Formula & Space group & Case & Theory & Remark & Local magnetic moment on the Cr atom in charge state +5, within its PAW sphere [μ_B] & Local magnetic moment on the Cr atom in charge state +4, within its PAW sphere [μ_B] & Local magnetic moment on the Cr atom in charge state +3, within its PAW sphere [μ_B] & Local magnetic moment on the Cr atom in charge state +2, within its PAW sphere [μ_B] & Local magnetic moment on the Cr atom in charge state +1, within its PAW sphere [μ_B] \\
\hline
Aurivillius-phase SrBi2Ta2O9 & Cmc21 & interstitial Cr & r2SCAN meta-GGA & a lower state may be missing & 0.99 & 1.75 & 2.47 & 2.83 & 2.67 \\